Computed values

* CrPbS2 in R-3m: AM05 (remark: doubtful: it includes the strain energy of another functional's geometry) formation energy -0.46 eV per atom
* Zn2Cd2STe3 in C2: MACE-MPA-0 (machine-learned potential) formation energy -0.53 eV per atom
* ScCuOS in P4/nmm: HSE06 hybrid DFT formation energy -2.07 eV per atom
* Y3CuS6 in P-1: DFT (PBEsol) formation energy -1.55 eV per atom